Computed values

| Formula | Space group | System | Theory | Remark | Result |
|---|---|---|---|---|---|
| monoclinic ZrO2 | P21/c | Ga on Zr's site next to Hf on Zr's site, charge 0, spin 1/2, about C1 symmetry | PBEsol on HSE06 geometries | a lower, rearranged state exists | net spin on all the Ga atoms -0.01 electrons; net spin on all the Hf atoms 0.00 electrons; net spin on all the O atoms 1.04 electrons; net spin on all the Zr atoms -0.04 electrons |
| GaP (gallium(III) phosphide) | - | substitutional cadmium impurity at the gallium site next to a vacancy on the phosphorus sublattice, charge 0, atom: Ga with 3 P at 2.36 to 2.37 Å and 1 Cd at 3.12 Å, 2.3 Å from the defect | PBEsol ΔSCF on r2SCAN geometries | such values missed their lab check, which had only other elements; one k-point can split like atoms by about 0.3 eV; less sure, as charge may have moved towards the hole | core-level Ga 2p binding-energy shift (relative to the perfect crystal) 0.01 eV |
| substitutional N on an O site near the amorphous SiO2/amorphous InGaZnO4 interface | - | layer: amorphous InGaZnO4, distance from interface 1: 3.0 Å, bonded atoms: 1 Ga + 1 In + 2 Zn | TASK | one site in one model; a metastable level in HSE06; the glass itself may hold the carrier; includes a wider rearrangement of the stack; not converged with the cell's size; an unsure charge correction; its depth differs with its charge; the same calculation in HSE06 missed its lab check | transition level above valence band of amorphous InGaZnO4 (+4/+3) 1.90 eV |
| adsorbed HF on Si-terminated Mo3Si(110) carrying 17.7 pre-adsorbed F per nm² | - | in-plane cell area 1.35 nm² | RPBE//rev-vdW-DF2 | the same calculation in rev-vdW-DF2 missed its lab check on clean surfaces; the surface itself rearranges | adsorption energy (negative if bound) -0.04 eV; change in adsorption energy from the clean surface (positive if weaker) -0.02 eV |
| bare amorphous Al2O3 | - | Cl atom (bonded to Ti; Cl-Ti 2.24 Å) of intact adsorbed TiCl4, coverage 0.90 per nm² | PBEsol ΔSCF on r2SCAN+rVV10 geometries | its lab check passed, but had no case like this; one small patch, and a learned potential made the glass; at best metastable, as a reacted form is lower | core-level Cl 2p3/2 binding energy (from the vacuum level of the adsorbate-free surface, calibrated to one measured line) 204.72 eV |
| acac* + H2O2* → Hacac* + OOH* on Cu(111) | - | Hacac: acetylacetone (enol), acac: acetylacetonate | harmonic transition-state theory on r2SCAN+rVV10//rev-vdW-DF2 | the same calculation in rev-vdW-DF2 missed its lab check on barriers; a lower minimum lies just before the saddle | log10 of the forward rate constant in s⁻¹ (200 °C, per site at unit coverages) 12.4; log10 of the forward rate constant in s⁻¹ (300 °C, per site at unit coverages) 12.1; log10 of the forward rate constant in s⁻¹ (400 °C, per site at unit coverages) 11.8 |
| Ge (germanium) | - | monovacancy next to hydrogen in an interstitial position, expt. lattice, Q = 0, spin state S = 1/2, point symmetry ≈ Cs | DD-PBE0 on HSE06 geometries | probably depends on the cell's size; sensitive to the k-mesh | net spin on all the Ge atoms 0.97 electrons; net spin on all the H atoms 0.03 electrons |
| MgZnO2:Sn (space group Pmc2₁) with Sn substituting 12.5% of Zn, [Sn_Zn] = 2.6×10²¹ cm⁻³ | - | neutral dopants arranged periodically in an ordered alloy, fixed undoped r2SCAN cell, without spin-orbit interaction | HSE06 on r2SCAN geometries | not checked against measurements; the host is distorted throughout the cell | calculated mean energy of the second-lowest impurity band in the gap (above the valence band edge) 1.96 eV; calculated bottom of the second-lowest impurity band in the gap (above the valence band edge) 1.51 eV; calculated top of the second-lowest impurity band in the gap (above the valence band edge) 2.09 eV; filling of the second-lowest impurity band in the gap 100 %; share on Sn of the second-lowest impurity band in the gap 32 %; share on Sn's neighbors of the second-lowest impurity band in the gap 49 % |
| rhombohedral LaAlO3 | R-3c | Sn on Al's site, in its lowest form at each charge | DD-r2SCAN | rough, as the host's stress is far from linear; not checked against measurements | lowest principal value of the elastic dipole (positive if it expands the crystal) (charge +1, Fermi level at the valence band top) 15.7 eV; middle principal value of the elastic dipole (positive if it expands the crystal) (charge +1, Fermi level at the valence band top) 18.1 eV; highest principal value of the elastic dipole (positive if it expands the crystal) (charge +1, Fermi level at the valence band top) 18.1 eV |
| gas-phase dissociative electron attachment e⁻ + MoO2(NH2)(iPr-amd) → MoO2(NH2)⁻ + iPr-amd | - | iPr-amd: N,N'-diisopropylacetamidinato | r2SCAN-D4//ωB97X-D3(BJ) | not checked against measurements | thermochemical threshold energy at 0 K 2.34 eV |
| interstitial B at the Σ9 (221)[1-10] symmetric tilt grain boundary in CsCl-type NiAl | - | 0 K tensile test normal to the GB at fixed cross section, one B solute per 0.25 nm² of GB, bicrystal model with 56 sites, 4.0 Å smallest width and 14 Å GB spacing, elongation relative to the clean bicrystal, tension positive | DFT (r2SCAN) | a lower structure of the boundary may exist | normal stress (at 0% strain) -7.1 GPa; normal stress (at 3% strain) 1.2 GPa; normal stress (at 6% strain) 7.7 GPa; normal stress (at 9% strain) 12.5 GPa; normal stress (at 12% strain) 15.6 GPa; normal stress (at 15% strain) 17.7 GPa |
| the gas-phase protolysis Ni(EtCp)2 + HCl → Ni(EtCp)Cl + EtCpH | - | EtCpH: 1-ethylcyclopentadiene | PBE0-D3(BJ) on a saddle from the learned potential OrbMol-v2 | not checked against measurements; DFT didn't confirm this saddle | transition-state electronic energy relative to the separated reactants (triplet path) 28.5 kJ/mol |